Simulation summary

crystal  case  theory  remark  tensile (+) or compressive (−) surface stress along the cell's 2.96 Å axis [N/m]  surface stress component perpendicular to the 2.96 Å axis (positive in tension) [N/m]  absolute in-plane shear surface stress parallel to the 2.96 Å cell edge [N/m]
substrate-free film of 9 cation planes cut parallel to (110) from a halite-type MgO crystal (Fm-3m)  bare  r2SCAN+rVV10  not checked against measurements  -4.75  6.95  0.00